NbSe₂Br₂ (space group C2/m), two-dimensional structure, 2 ML by rVV10 -> reciprocal of the direction-averaged inverse hole effective mass 3.006 mₑ
Zn6SnO8 (space group Fm-3m) by PBEsol -> reciprocal of the direction-averaged inverse hole effective mass 0.813 mₑ, polycrystalline shear modulus in the Voigt-Reuss-Hill approximation 59.48 GPa, Young's modulus (Voigt–Reuss–Hill average) 157.9 GPa, elastic stiffness constant C11 208.5 GPa, elastic stiffness constant C12 124.4 GPa, elastic stiffness constant C44 75.03 GPa
AgInGeO₄ (space group I4̄) by PBEsol (remark: doubtful) -> reciprocal of the direction-averaged inverse hole effective mass 3.158 mₑ
ordered Li₃Ta₀.₅Nb₀.₅O₄ (space group Pm) by PBEsol (remark: doubtful) -> reciprocal of the direction-averaged inverse hole effective mass 4.193 mₑ
magnesium tungstate (space group C2/c), two-dimensional structure, 1L by r2SCAN+D3(BJ) -> reciprocal of the direction-averaged inverse hole effective mass 1.021 mₑ
ordered MoS₁.₂₅Se₀.₅Te₀.₂₅ (space group Pm), two-dimensional structure, 2 ML by HISS (remark: doubtful) -> reciprocal of the direction-averaged inverse hole effective mass 0.513 mₑ
Li₃Hg₂In₃SeS₇ (space group P1) by r2SCAN -> reciprocal of the direction-averaged inverse hole effective mass 0.540 mₑ, polycrystalline shear modulus in the Voigt-Reuss-Hill approximation 16.36 GPa, Young's modulus (Voigt–Reuss–Hill average) 43.60 GPa, mixing enthalpy with respect to P4̄ Li₃Hg₂In₃Se₈ and P4̄ Li₃Hg₂In₃S₈ 4.658 meV per atom, Poisson's ratio (Hill) 0.332, isotropic aggregate VP 3.753 km/s
Sb₂Te₃Se₂ (space group Cm) by HSE06+D3(BJ) -> reciprocal of the direction-averaged inverse hole effective mass 0.672 mₑ
LiNbO3-type magnesium titanate (space group R3c) by LDA+U -> reciprocal of the direction-averaged inverse hole effective mass 1.690 mₑ
Sr2B4SnPbS12 (space group P-1) by PBEsol (remark: doubtful) -> reciprocal of the direction-averaged inverse hole effective mass 0.799 mₑ
GaAlS₃ (space group Cmc2₁), two-dimensional structure, 2 ML by TASK -> reciprocal of the direction-averaged inverse hole effective mass 1.724 mₑ
Sn₂PtS₆ (space group C2/m), two-dimensional structure, 2 ML by r2SCAN+D3(BJ) -> reciprocal of the direction-averaged inverse hole effective mass 0.508 mₑ
RbNa₂H₃ (space group Immm) by SOGGA -> reciprocal of the direction-averaged inverse hole effective mass 1.710 mₑ
Sr₆SeTe₅ (space group C2/m) by r2SCAN -> reciprocal of the direction-averaged inverse hole effective mass 0.401 mₑ
Rb₂CuAuI₂Br₄ (space group Fmmm) by PBEsol -> reciprocal of the direction-averaged inverse hole effective mass 0.237 mₑ
MgPbBr4 (space group P2/m), sheet, 1 layer by rVV10 -> reciprocal of the direction-averaged inverse hole effective mass 0.909 mₑ